According to Boltzmann equation in PET-MAD, on a structure that the potential relaxed and DFT didn't, half-Heusler ScPtSb (temperature: 300) has a mean lattice thermal conductivity at 300 K by the Boltzmann equation in a learned potential of 12.64 W/(m K), a lattice thermal conductivity in its best direction at 300 K by the Boltzmann equation in a learned potential of 12.64 W/(m K), a lattice thermal conductivity in its worst direction at 300 K by the Boltzmann equation in a learned potential of 12.64 W/(m K), a ratio of the best direction's lattice thermal conductivity to the worst's at 300 K by the Boltzmann equation in a learned potential of 1.00, a mean lattice thermal conductivity with one isotope of each element at 300 K by the Boltzmann equation in a learned potential of 12.71 W/(m K) and a mean width of the phonons, as a share of their frequency, at 300 K by the Boltzmann equation in a learned potential of 0.60 %.
At the Boltzmann equation in PET-MAD, on a structure that the potential relaxed and DFT didn't level, Ag2ZnGeTe4 in I-4, tetragonal (temperature: 300) shows a mean lattice thermal conductivity at 300 K by the Boltzmann equation in a learned potential of 1.82 W/(m K), a lattice thermal conductivity in its best direction at 300 K by the Boltzmann equation in a learned potential of 1.89 W/(m K), a lattice thermal conductivity in its worst direction at 300 K by the Boltzmann equation in a learned potential of 1.79 W/(m K), a ratio of the best direction's lattice thermal conductivity to the worst's at 300 K by the Boltzmann equation in a learned potential of 1.05, a mean lattice thermal conductivity with one isotope of each element at 300 K by the Boltzmann equation in a learned potential of 1.84 W/(m K) and a mean width of the phonons, as a share of their frequency, at 300 K by the Boltzmann equation in a learned potential of 2.84 %.
At the Boltzmann equation in PET-MAD, on a structure that the potential relaxed and DFT didn't level, Ba3InAs3 in Pnma, orthorhombic (temperature: 300) shows a mean lattice thermal conductivity at 300 K by the Boltzmann equation in a learned potential of 0.98 W/(m K), a lattice thermal conductivity in its best direction at 300 K by the Boltzmann equation in a learned potential of 1.66 W/(m K), a lattice thermal conductivity in its worst direction at 300 K by the Boltzmann equation in a learned potential of 0.60 W/(m K), a ratio of the best direction's lattice thermal conductivity to the worst's at 300 K by the Boltzmann equation in a learned potential of 2.75, a mean lattice thermal conductivity with one isotope of each element at 300 K by the Boltzmann equation in a learned potential of 0.98 W/(m K) and a mean width of the phonons, as a share of their frequency, at 300 K by the Boltzmann equation in a learned potential of 2.20 %.
At the Boltzmann equation in PET-MAD, on a structure that the potential relaxed and DFT didn't level, MgHg2Te3 in Cc, monoclinic (temperature: 300) shows a mean lattice thermal conductivity at 300 K by the Boltzmann equation in a learned potential of 0.77 W/(m K), a lattice thermal conductivity in its best direction at 300 K by the Boltzmann equation in a learned potential of 0.97 W/(m K), a lattice thermal conductivity in its worst direction at 300 K by the Boltzmann equation in a learned potential of 0.54 W/(m K), a ratio of the best direction's lattice thermal conductivity to the worst's at 300 K by the Boltzmann equation in a learned potential of 1.81, a mean lattice thermal conductivity with one isotope of each element at 300 K by the Boltzmann equation in a learned potential of 0.77 W/(m K) and a mean width of the phonons, as a share of their frequency, at 300 K by the Boltzmann equation in a learned potential of 5.65 %.
At the Boltzmann equation in PET-MAD, on a structure that the potential relaxed and DFT didn't level, Cu2GeTeS2 in Imm2 (temperature: 300) shows a mean lattice thermal conductivity at 300 K by the Boltzmann equation in a learned potential of 4.67 W/(m K), a lattice thermal conductivity in its best direction at 300 K by the Boltzmann equation in a learned potential of 5.77 W/(m K), a lattice thermal conductivity in its worst direction at 300 K by the Boltzmann equation in a learned potential of 4.07 W/(m K), a ratio of the best direction's lattice thermal conductivity to the worst's at 300 K by the Boltzmann equation in a learned potential of 1.42, a mean lattice thermal conductivity with one isotope of each element at 300 K by the Boltzmann equation in a learned potential of 4.72 W/(m K) and a mean width of the phonons, as a share of their frequency, at 300 K by the Boltzmann equation in a learned potential of 2.65 %.
At the Boltzmann equation in PET-MAD, on a structure that the potential relaxed and DFT didn't level, ZrTi4N6 in C2/m, monoclinic (temperature: 300) (remark: without scattering by electrons; metallic, and in good metals electrons carry most of the heat; the lattice part leaves out scattering by electrons, so may be too high) shows a mean lattice thermal conductivity at 300 K by the Boltzmann equation in a learned potential of 6.57 W/(m K), a lattice thermal conductivity in its best direction at 300 K by the Boltzmann equation in a learned potential of 6.87 W/(m K), a lattice thermal conductivity in its worst direction at 300 K by the Boltzmann equation in a learned potential of 6.09 W/(m K), a ratio of the best direction's lattice thermal conductivity to the worst's at 300 K by the Boltzmann equation in a learned potential of 1.13, a mean lattice thermal conductivity with one isotope of each element at 300 K by the Boltzmann equation in a learned potential of 6.65 W/(m K) and a lattice thermal conductivity along a at 300 K by the Boltzmann equation in a learned potential of 6.11 W/(m K).